Q: What does GGA-PBEsol give for Ni<sub>2</sub>Pd<sub>9</sub>Te (No. 123)?
A: The DOS within ~0.4 eV of E<sub>F</sub> is 1.335 states/eV per atom, the spin polarisation near the Fermi level is -33.38 % and the maximum local spin moment is 0.790 μ_B.

Task: estimate the DFT-LDA result for TiZnCu<sub>2</sub>S<sub>2</sub>Se<sub>2</sub> (No. 42).
Answer: calculated E<sub>gap</sub> 0.40 eV

Q: What does r2SCAN meta-GGA give for AlCu<sub>2</sub>Ca (No. 166) (remark: without LO-TO splitting)?
A: The maximum zone-center phonon frequency (no LO-TO splitting) is 341 cm^-1.

Task: estimate the HSE06 hybrid DFT result for SnCu<sub>4</sub>Mg<sub>3</sub> (No. 139).
Answer: cell volume per atom 15.9 Å³/atom

Task: estimate the GGA-PBEsol result for Ni<sub>3</sub>Mn<sub>3</sub>Fe (No. 160) (under uniaxial strain of -0.8% in the [0001] direction).
Answer: cell volume per atom 10.2 Å³/atom

Q: What does r2SCAN+D3(BJ) give for Sn<sub>2</sub>VS<sub>6</sub> (No. 12)?
A: The DOS within ~0.2 eV of E<sub>F</sub> is 0.138 states/eV per atom, the spin polarisation near the Fermi level is 83.06 %, the polycrystalline shear modulus in the Voigt-Reuss-Hill approximation is 22.10 GPa, the Hill Young's modulus E<sub>H</sub> is 55.36 GPa, the maximum local spin moment is 1.127 μ_B and the ν (Hill average) is 0.252.

Q: What does WC give for AgScS2 (P3m1)?
A: The formation energy from the elements is -1.26 eV per atom.

Q: What does PET-OMat-S (machine-learned potential) give for WNb<sub>3</sub>C<sub>2</sub>N<sub>2</sub> (No. 156) (remark: without LO-TO splitting)?
A: The maximum zone-center phonon frequency (no LO-TO splitting) is 714 cm^-1.

Task: estimate the GFN1-xTB (tight binding) result for SnGeSi<sub>8</sub> (No. 44) (under uniaxial strain of +1% in the [001] direction).
Answer: cell volume per atom 23.1 Å³/atom

Task: estimate the r2SCAN meta-GGA result for Ti5Pb3 (P63/mcm) (+2.4% uniaxial strain along [0001], other dimensions held).
Answer: DOS within ~0.4 eV of E<sub>F</sub> 0.985 states/eV per atom, E<sub>strained</sub> − E<sub>unstrained</sub> 6.162 meV atom⁻¹ and stress along the uniaxial loading direction (positive for tension) 4.441 GPa

Q: What does PET-OMat-S+D3(BJ) (machine-learned potential) give for In2GaAlSb2As2 (Cm) (-0.8% uniaxial strain along [001])?
A: The cell volume per atom is 28.5 Å³/atom.

Task: estimate the PET-OMAD-S (machine-learned potential) result for Cd<sub>3</sub>Mg<sub>3</sub>S<sub>4</sub>Se<sub>2</sub> (No. 156).
Answer: cell volume per atom 24.8 Å³/atom

Task: estimate the WC result for ZnPd<sub>3</sub>V<sub>2</sub> (No. 123) (remark: doubtful: it includes the strain energy of another functional's geometry).
Answer: formation energy from the elements -0.34 eV per atom

Task: estimate the HISS result for Co<sub>4</sub>VHf<sub>3</sub> (No. 123) (+2% (001) biaxial strain).
Answer: DOS within ~0.2 eV of E<sub>F</sub> 0.244 states/eV per atom, spin polarisation near the Fermi level 67.91 % and maximum local spin moment 1.685 μ_B

Q: What does TPSS give for W<sub>3</sub>NbS<sub>3</sub>Se<sub>5</sub> (No. 156) (remark: doubtful: it includes the strain energy of another functional's geometry)?
A: The formation energy from the elements is -0.69 eV per atom.

Task: estimate the PET-OMat-S (machine-learned potential) result for GaInPSb (No. 160).
Answer: cell volume per atom 28.3 Å³/atom

Task: estimate the rev-vdW-DF2 result for Ge<sub>5</sub>S<sub>6</sub> (No. 166).
Answer: formation energy from the elements -0.35 eV per atom

Task: estimate the r2SCAN meta-GGA result for HgSn<sub>2</sub>Pb<sub>2</sub>S<sub>5</sub> (No. 8) (+1.5% (001) biaxial strain).
Answer: E<sub>strained</sub> − E<sub>unstrained</sub> 1.839 meV atom⁻¹ and average in-plane stress (σ<sub>xx</sub> + σ<sub>yy</sub>)/2 (tensile > 0) 0.776 GPa

Task: estimate the r2SCAN meta-GGA result for Ag<sub>2</sub>BaSiSe<sub>4</sub> (No. 121).
Answer: electron effective mass 0.18 m0

Q: What does GGA-PBEsol give for Ge<sub>2</sub>Sn<sub>2</sub>S<sub>3</sub>Te (No. 8)?
A: The formation energy from the elements is -0.30 eV per atom.

Task: estimate the rMS-RPBEl result for BaPtSi3 (I4mm).
Answer: cell volume per atom 19.5 Å³/atom

Task: estimate the r2SCAN+SOC result for Pt<sub>2</sub>VSe<sub>5</sub>Te (No. 156).
Answer: DOS within ~0.2 eV of E<sub>F</sub> 0.386 states/eV per atom, maximum local spin moment 1.794 μ_B and maximum on-site orbital magnetic moment (absolute value) 0.061 μ_B

Q: What does HSE06 hybrid DFT give for MgCd<sub>3</sub>Se<sub>4</sub> (No. 160)?
A: The cell volume per atom is 28.3 Å³/atom.

Task: estimate the r2SCAN meta-GGA result for BaGe<sub>3</sub>Te<sub>4</sub> (No. 6) (-0.75% (100) biaxial strain).
Answer: cell volume per atom 32.5 Å³/atom

Task: estimate the SevenNet-l3i5 (machine-learned potential) result for BiCu<sub>2</sub>Ba<sub>2</sub>SbF<sub>2</sub> (No. 99).
Answer: cell volume per atom 24.5 Å³/atom

Task: estimate the EAM (force field) result for AgNi<sub>7</sub> (No. 42).
Answer: wavenumber of the lowest-lying optical phonon at the Brillouin zone centre (negative if imaginary) 99.01 cm^-1

Q: What does vdW-DF give for beta-dimolybdenum nitride?
A: The DOS within ~0.2 eV of E<sub>F</sub> is 0.713 states/eV per atom.

Task: estimate the DFT-LDA result for Ni<sub>5</sub>IrWTa (No. 38) (remark: doubtful: it includes the strain energy of another functional's geometry).
Answer: formation energy from the elements -0.29 eV per atom

Q: What does SevenNet-l3i5 (machine-learned potential) give for AuCu5Sn2 (Pmm2)?
A: The B<sub>0</sub> is 101 GPa.

Task: estimate the rVV10 result for C18H14O2Se2 (P-1).
Answer: formation energy from the elements -0.08 eV per atom

Q: What does DFT-LDA give for Sn<sub>4</sub>Se<sub>5</sub>S (No. 12) (remark: doubtful: it includes the strain energy of another functional's geometry)?
A: The formation energy from the elements is -0.37 eV per atom.

Q: What does HSE06 hybrid DFT give for Al<sub>3</sub>Cu<sub>2</sub>Ni<sub>2</sub> (No. 107)?
A: The cell volume per atom is 12.2 Å³/atom.